Simulation summary

Mg3Nb2O8 (Cmce)
functional: HSE06 hybrid DFT
computed smallest valence-to-conduction band separation at the same k-point: 6.32 eV
theoretical density: 4.12 g/cm^3
energy relative to the most stable decomposition products: 40 meV per atom

orthorhombic HfLi$_2$Se$_2$S (Immm)
functional: HSE06 hybrid DFT
computed smallest valence-to-conduction band separation at the same k-point: 1.99 eV
theoretical density: 5.43 g/cm^3

orthorhombic AuRbTe (Pmma)
functional: r2SCAN+rVV10
incompressibility: 19 GPa

KMn2Zn2As3 (P4mm)
functional: r2SCAN meta-GGA
theoretical density: 4.77 g/cm^3
energy relative to the most stable decomposition products: -2 meV per atom
cohesive energy: 2.84 eV per atom

tetragonal CrNdSrO$_4$ (I4mm)
functional: r2SCAN+U
remark: 4f moments left out
maximum local magnetic moment: 2.32 μB
magnetic polarization J: 0.00 T
energetic preference for ferromagnetism over the lowest-lying alternative ordering: -82 meV per magnetic atom

tetragonal ZnCdMg$_4$N$_4$ (P4/mmm)
functional: HSE06 hybrid DFT
computed bandgap energy: 2.4 eV

hexagonal YLa$_2$Cl$_9$ (P6$_3$)
functional: r2SCAN meta-GGA
V/N: 31 Å^3/atom

tetragonal Sn$_2$ClF$_7$ (P$\bar{4}$m2)
functional: r2SCAN+rVV10
total magnetic moment per atom: 0.0 μ_B/atom

KPO3 (Pnma)
functional: DD-r2SCANH
computed bandgap energy: 9.8 eV

orthorhombic TiHfLiO$_4$ (Imma)
functional: r2SCAN meta-GGA
V/N: 12 Å^3/atom

cubic WV$_2$Ti (F$\bar{4}$3m)
functional: r2SCAN meta-GGA
V/N: 15 Å^3/atom

orthorhombic UCaF$_6$ (Amm2)
functional: r2SCAN+U
E$_{form}$: -4.0 eV per atom